First-principles data

DD-PBE0 + transition-state theory with r2SCAN prefactors predicts that H_i defect in amorphous In-Ga oxide, cation ratio In:Ga = 1:5 (realization no. 6 of the 180-atom cell) (remark: a learned potential made the glass; the activation energy is too high, to judge by measurements) has an activation energy of the defect's diffusivity (charge +1, 100 to 400 °C) of 1.54 eV and a log10 of the diffusivity's Arrhenius prefactor in cm²/s (charge +1, 100 to 400 °C) of -1.3.
HISS + transition-state theory with r2SCAN prefactors predicts that H interstitial in 5:1:3 (In:Ga:Zn) amorphous In-Ga-Zn oxide (realization no. 1 of the 168-atom cell) (remark: a learned potential made the glass; the activation energy is too high, to judge by measurements) has an activation energy of the defect's diffusivity (charge +1, 100 to 400 °C) of 1.32 eV and a log10 of the diffusivity's Arrhenius prefactor in cm²/s (charge +1, 100 to 400 °C) of -1.3.